Within PBEsol, a CoV₁₀(100) slab in C2/m, monoclinic (10.4 Å thick film) is found to have a mean density of states in a window of roughly ±0.2 eV centred on E_F of 1.310 states/eV per atom.

an Al₄Cu₅(110) slab in I4/mmm, tetragonal (16.7 Å thick film) was studied in HSE06, where its mean density of states in a window of roughly ±0.2 eV centred on E_F equals 0.281 states/eV per atom.

a Pd₂Sc₂Sn(0001) slab in R3̄m, rhombohedral (4.9 Å thick film) was studied in r2SCAN, where its mean density of states in a window of roughly ±0.2 eV centred on E_F equals 0.804 states/eV per atom.

Within PBEsol, the (001) surface of LiVSi2O6 in C2/c (9.9 Å film) is found to have a mean density of states in a window of roughly ±0.2 eV centred on E_F of 0.280 states/eV per atom, a near-E_F spin polarization of 100 % and a largest single-site spin moment (m_max) of 1.724 μ_B.

Within MS-PBEl, a MgRh₂W(110) slab in P4/mmm, tetragonal (4.0 Å thick film) is found to have a mean density of states in a window of roughly ±0.2 eV centred on E_F of 0.811 states/eV per atom.

Within HSE12s, a NbW(010) slab in Amm2, orthorhombic (11.2 Å thick film) (remark: doubtful) is found to have a mean density of states in a window of roughly ±0.2 eV centred on E_F of 0.799 states/eV per atom.

A slab cut parallel to the (110) plane of Pd₅Pt₄Zn₄ (around 14 Å in thickness, indices relative to the ordered structure's axes, outermost Pt exchanged for Ir) was studied in r2SCAN, where its mean density of states in a window of roughly ±0.2 eV centred on E_F equals 0.594 states/eV per atom, its near-E_F spin polarization equals -21.36 % and its largest single-site spin moment (m_max) equals 1.050 μ_B.

Within r2SCAN, a slab cut parallel to the (100) plane of PSiTa (around 8 Å in thickness, indices relative to the ordered structure's axes, outermost Ta exchanged for W) is found to have a mean density of states in a window of roughly ±0.2 eV centred on E_F of 0.216 states/eV per atom.

an Ag₂Cu₇(110) slab in I4/mmm, tetragonal (5.8 Å thick film) was studied in PBEsol, where its mean density of states in a window of roughly ±0.2 eV centred on E_F equals 0.302 states/eV per atom.

Within HSE06, Co₂PtRh in I4̄m2, tetragonal is found to have a mean density of states in a window of roughly ±0.2 eV centred on E_F of 0.461 states/eV per atom, a near-E_F spin polarization of -40.24 % and a largest single-site spin moment (m_max) of 2.318 μ_B.

an AuSiY(001) slab in Pnma, orthorhombic (3.9 Å thick film) was studied in HSE06 (remark: doubtful), where its mean density of states in a window of roughly ±0.2 eV centred on E_F equals 0.434 states/eV per atom.

Within PBEsol, a Ge₂Ti₂V(101) slab in P4/mbm, tetragonal (9.3 Å thick film) is found to have a mean density of states in a window of roughly ±0.2 eV centred on E_F of 0.780 states/eV per atom.

a GaSr₃Zn₃(110) slab in P1̄, triclinic (8.4 Å thick film) was studied in rev-vdW-DF2, where its mean density of states in a window of roughly ±0.2 eV centred on E_F equals 0.750 states/eV per atom.

Within r2SCAN, an In₅S₂SeTe₂(112̄0) slab in R3̄m, rhombohedral (4.1 Å thick film) (remark: doubtful) is found to have a mean density of states in a window of roughly ±0.2 eV centred on E_F of 0.093 states/eV per atom.

Within vdW-DF3-opt1, an AlCaIr₂Zr(100) slab in I4̄m2, tetragonal (4.2 Å thick film) (remark: doubtful) is found to have a mean density of states in a window of roughly ±0.2 eV centred on E_F of 0.724 states/eV per atom.

Within BLYP, an IrPd₂Zn₅(100) slab in I4/mmm, tetragonal (7.8 Å thick film) (remark: doubtful) is found to have a mean density of states in a window of roughly ±0.2 eV centred on E_F of 0.414 states/eV per atom.

a GaNi₂Y₂(100) slab in Immm, orthorhombic (6.2 Å thick film) was studied in HSE06, where its mean density of states in a window of roughly ±0.2 eV centred on E_F equals 0.652 states/eV per atom.

A slab cut parallel to the (001) plane of AuBaMg₂ (around 13 Å in thickness, indices relative to the ordered structure's axes, outermost Mg exchanged for Cd) was studied in SG4, where its mean density of states in a window of roughly ±0.2 eV centred on E_F equals 0.618 states/eV per atom.

Within r2SCAN, a GeSbY₂(001) slab in Cmcm, orthorhombic (8.2 Å thick film) is found to have a mean density of states in a window of roughly ±0.2 eV centred on E_F of 0.340 states/eV per atom.

Within r2SCAN, Pd2In3 in P-3m1 is found to have a mean density of states in a window of roughly ±0.2 eV centred on E_F of 0.274 states/eV per atom.

NbS₃SeW in Pm, monoclinic was studied in rVV10, where its mean density of states in a window of roughly ±0.2 eV centred on E_F equals 0.463 states/eV per atom, its G_VRH equals 31.74 GPa, its polycrystalline Young's modulus (Hill) equals 79.57 GPa and its Poisson's ratio from the Hill-averaged bulk and shear moduli equals 0.253.

Within SOGGA, FeRh₄Si₂ in R3̄m, rhombohedral is found to have a mean density of states in a window of roughly ±0.2 eV centred on E_F of 0.365 states/eV per atom, a near-E_F spin polarization of -1.95 % and a largest single-site spin moment (m_max) of 3.046 μ_B.

a ClCuIO₂Sr₂(100) slab in I4mm, tetragonal (4.0 Å thick film) was studied in HSE06, where its mean density of states in a window of roughly ±0.2 eV centred on E_F equals 0.117 states/eV per atom.

Within v2-sregTM, the (110) surface of TaNb2Mo3 in P4/mmm (4.5 Å film) is found to have a mean density of states in a window of roughly ±0.2 eV centred on E_F of 1.293 states/eV per atom.